DFT results

crystal & functional & remark & carrier thermal conductivity at 300 K according to the Wiedemann–Franz law [W/(m K)] & Pugh's ratio B/G & longitudinal sound velocity v$_{L}$ [km/s] & v$_{t}$ [km/s] & average sound velocity [km/s] & Debye temperature [K] & κ$_{min}$ [W/(m K)] \\
\hline
NiAs-type RhTe & DFT-r2SCAN & metallic, and in good metals electrons carry most of the heat & 30 & 3.54 & 4.40 & 1.99 & 2.25 & 247 & 0.63 \\